Computed values

rev-vdW-DF2 predicts that an ordered monolayer of the thiol C18H38S (R-SH → RS* + H*, R = octadecyl, H* on a surface anion) on bare m-ZrO2(001) surface (remark: not checked against measurements; the surface may rebuild to a lower form; a small difference, which magnifies errors; at one density or more, includes a rearrangement of the surface) has a grafting energy per additional molecule between grafting densities of 2.48 and 3.73 nm⁻² (negative = favourable) of -3.0 eV.
DD-r2SCAN gives the (Ge_Y–Si_Y) defect complex in cubic Y2O3 (lowest-energy structure taken separately for each charge) (remark: not checked against measurements) a lowest eigenvalue of the elastic dipole tensor in charge state -2, with the Fermi level at the VBM (positive for lattice expansion) of -3.2 eV, a second-largest principal value of the elastic dipole tensor Pij at q = -2 with the Fermi level at the valence band edge (positive sign for expansion) of 0.6 eV and a highest elastic dipole principal value for the defect with charge -2, Fermi level at the top of the valence band (expansion positive) of 14.5 eV.